DFT (r2SCAN) run on Cd2Hg3Se2TeS2 (No. 6) finished: a-axis lattice constant = 7.538 Å, lattice parameter b = 4.346 Å, unit cell dimension c = 17.93 Å, D_calc = 6.716 g/cm^3, average nearest-neighbour interatomic distance = 2.616 Å, ∠(a, c) of the conventional cell = 97.96 degrees
DFT-LDA run on Ta4V5 (No. 164) finished: DOS within ~0.2 eV of EF = 1.629 states/eV per atom
hybrid DFT (HSE06) run on V2MoTe6 (No. 187) finished: magnetic moment per atom = 0.22 μB per atom
DFT (r2SCAN) run on MnB4 (No. 58), +0.75% uniaxial strain parallel to [100] finished: a-axis lattice constant = 4.630 Å, lattice parameter b = 5.330 Å, unit cell dimension c = 2.932 Å, D_calc = 4.507 g/cm^3, average nearest-neighbour interatomic distance = 1.769 Å, d_min(B–first shell) = 1.710 Å; vs experiment: unstrained MnB4 (monoclinic): density 4.45 g/cm³ (theoretical density from lattice)
rev-vdW-DF2 run on Ge3Bi2Te6 (No. 166) finished: computed energy band gap = 0.56 eV; vs experiment: band gap 0.24 eV (0 K)
hybrid DFT (HSE06) run on Ag2HgGeS2Se2 (No. 42) finished: formation enthalpy = -0.29 eV atom⁻¹
DFT (PBEsol) run on CsCl-type AgLi finished: DOS within ~0.2 eV of EF = 0.297 states/eV per atom, mean Fermi speed = 10.15 10⁵ m/s
MS2 run on Ta2Ni5Pd5 (No. 47) finished: reflectivity R(λ = 589 nm) = 59.71 %, index of refraction n for 589 nm light = 3.925, k (589 nm) = 3.835, index of refraction n for 193 nm light = 1.117, k (193 nm) = 2.083
HSE06@PBE run on InGa7Se7S (No. 156), at a pressure of 1.5 GPa finished: computed smallest valence-to-conduction band gap at the same k-point = 1.608 eV
DFT (r2SCAN) run on Ta2O5 (No. 55), +1% uniaxial strain parallel to [100] finished: hole conductivity effective mass (directional harmonic mean) = 4.848 mₑ
OFR2 run on SrHg2Sn2 (No. 11) finished: average volume per atom = 27.8 Å^3/atom
GW (G0W0 from PBE) run on InAl3N4 (Pm), +3% biaxial strain in the (001) plane finished: computed energy band gap = 3.21 eV
DFT (r2SCAN) run on ScTaPt4Ga2 (No. 187), lattice fixed to that of ScTaNi4Ga2 finished: DOS within ~0.2 eV of EF = 0.351 states/eV per atom
DFT (r2SCAN) run on PtPd3Ge2Si2 (No. 99) finished: DOS within ~0.2 eV of EF = 0.249 states/eV per atom
DFT (r2SCAN) run on Cu2SiSe4 (I-42m), +2.4% biaxial strain in the (110) plane, other dimensions held finished: DOS within ~0.2 eV of EF = 0.868 states/eV per atom, strain energy = 7.505 meV atom⁻¹, average in-plane stress (σxx + σyy)/2 (tensile > 0) = 2.266 GPa
TASK run on PtP (No. 166), (0001) biaxial strain, ε = -1.5% finished: DOS within ~0.2 eV of EF = 0.499 states/eV per atom, mean Fermi speed = 6.421 10⁵ m/s
DFT (r2SCAN) run on C2N2O (Pbca) finished: hole conductivity effective mass (directional harmonic mean) = 2.384 mₑ
r²SCAN+D3(BJ) run on TiSn2S4Se2 (No. 8) finished: hole conductivity effective mass (directional harmonic mean) = 0.421 mₑ
optPBE-vdW run on Ba4Se3 (No. 166) finished: formation enthalpy = -1.81 eV atom⁻¹
HISS run on VTe2 (No. 205) finished: max. atomic spin moment ms = 2.786 μB
r²SCAN+rVV10 run on C32H34N2O2S2 (No. 2), at a pressure of 1.5 GPa (remark: doubtful) finished: effective mass of electrons = 1.93 mₑ
hybrid DFT (HSE06) run on In5AlP4Bi2 (No. 156) (remark: doubtful: it includes the strain energy of another functional's geometry) finished: formation enthalpy = -0.19 eV atom⁻¹
PET-OMAD-S+D3(BJ) (machine-learned potential) run on Mg4La4N4SO3 (No. 8), (001) biaxial strain, ε = +1.5% finished: average volume per atom = 17.2 Å^3/atom
PET-OMat-S (machine-learned potential) run on InGa5P3Sb3 (No. 156) finished: Voigt–Reuss–Hill shear modulus = 27.88 GPa, Young's modulus E in the Hill approximation = 70.68 GPa, C11 = 87.69 GPa, C12 = 31.14 GPa, C13 = 27.61 GPa, C33 = 109.8 GPa